DFT results

Task: estimate the DFT (r2SCAN) result for Ca₂Ir₃Ga₅ (space group Ibam).
Answer: reflectance at 450 nm 43 %, reflectance at 550 nm 48 %, reflectance at 633 nm 49 % and reflectance at 650 nm 50 %

Q: What does DFT (r2SCAN) give for VNiGa₂ (space group P4/mmm)?
A: The reflectance at 450 nm is 50 %, the reflectance at 550 nm is 51 %, the reflectance at 633 nm is 49 % and the reflectance at 650 nm is 49 %.

Task: estimate the DFT (r2SCAN) result for La₂Ru₅B₄ (space group Fmmm).
Answer: reflectance at 450 nm 46 %, reflectance at 550 nm 43 %, reflectance at 633 nm 44 % and reflectance at 650 nm 44 %

Task: estimate the r2SCAN+rVV10 result for Bi₃AuSe₂ (space group P-3m1).
Answer: reflectance at 450 nm 69 %, reflectance at 550 nm 71 %, reflectance at 633 nm 69 % and reflectance at 650 nm 68 %

Task: estimate the DFT (r2SCAN) result for antiperovskite Fe₃SnN (space group Pm-3m).
Answer: reflectance at 450 nm 57 %, reflectance at 550 nm 53 %, reflectance at 633 nm 51 % and reflectance at 650 nm 54 %

Q: What does DFT (r2SCAN) give for La₆In₅Sb (space group Immm)?
A: The reflectance at 450 nm is 51 %, the reflectance at 550 nm is 59 %, the reflectance at 633 nm is 61 % and the reflectance at 650 nm is 60 %.

Task: estimate the DFT (r2SCAN) result for Sr2Mg4Ga3Al (space group P-4m2).
Answer: reflectance at 450 nm 52 %, reflectance at 550 nm 52 %, reflectance at 633 nm 57 % and reflectance at 650 nm 55 %

Task: estimate the DFT (r2SCAN) result for Bi₂PtO₄ (space group P4/ncc).
Answer: reflectance at 450 nm 24 %, reflectance at 550 nm 22 %, reflectance at 633 nm 20 % and reflectance at 650 nm 20 %

Q: What does DFT (r2SCAN) give for Ba₂Pt₄AgGa₃ (space group P-4m2)?
A: The reflectance at 450 nm is 43 %, the reflectance at 550 nm is 50 %, the reflectance at 633 nm is 56 % and the reflectance at 650 nm is 56 %.

Q: What does DFT (r2SCAN) give for LaAu₂Si (space group Cmcm)?
A: The reflectance at 450 nm is 55 %, the reflectance at 550 nm is 53 %, the reflectance at 633 nm is 52 % and the reflectance at 650 nm is 52 %.

Task: estimate the DFT (r2SCAN) result for ScPd₄Ag (space group C2/m).
Answer: reflectance at 450 nm 56 %, reflectance at 550 nm 57 %, reflectance at 633 nm 55 % and reflectance at 650 nm 55 %

Task: estimate the DFT (r2SCAN) result for TmMgSn (space group I4/mmm).
Answer: reflectance at 450 nm 44 %, reflectance at 550 nm 48 %, reflectance at 633 nm 44 % and reflectance at 650 nm 43 %

Q: What does DFT (r2SCAN) give for HfV₂ (space group I4/mmm)?
A: The reflectance at 450 nm is 49 %, the reflectance at 550 nm is 49 %, the reflectance at 633 nm is 49 % and the reflectance at 650 nm is 48 %.

Task: estimate the DFT (r2SCAN) result for Y₂Rh₃IrP₄ (space group P-4m2).
Answer: reflectance at 450 nm 43 %, reflectance at 550 nm 47 %, reflectance at 633 nm 48 % and reflectance at 650 nm 50 %

Q: What does DFT (r2SCAN) give for RuCuZn₃ (space group Cmcm)?
A: The reflectance at 450 nm is 48 %, the reflectance at 550 nm is 49 %, the reflectance at 633 nm is 53 % and the reflectance at 650 nm is 54 %.

Task: estimate the r2SCAN+rVV10 result for BaLaTe₂ (space group P6₃/mmc).
Answer: reflectance at 450 nm 22 %, reflectance at 550 nm 13 %, reflectance at 633 nm 12 % and reflectance at 650 nm 11 %